Simulation summary

RPBE predicts that Sc2TiSiO7 (Cm) (remark: doubtful: it includes the strain energy of another functional's geometry) has an excess enthalpy over a mechanical mixture of C2/m Sc2Si2O7 and C2/m Sc2Ti2O7 of 6.123 meV/atom.